DFT (r2SCAN) gives the Cd$_{Zn}$ defect (14-fold site) in Pd$_4$Zn$_2$GaSn [P4/mmm] (site fraction 1/8) a DOS near E$_F$ (about ±0.4 eV) of 0.347 states/eV per atom.
DFT (r2SCAN) gives a (010)-oriented surface of Tl$_2$Cu$_2$ZrS$_4$ [C2/m] (film 7.4 angstroms in thickness) a theoretical band gap of 1.63 eV.
DFT (PBEsol) gives the Al$_{Mo}$ defect in α-MoB$_2$ (site fraction 1/8) a substitutional energy of 0.76 eV.
DFT (PBEsol) predicts that the V$_{Y}^{×}$ defect (next to 1 In and 5 Se) in Y$_5$InSe$_4$ [I4/m] (30-atom supercell, elemental reference states) has a defect formation enthalpy ΔH$_f$ of 2.11 eV.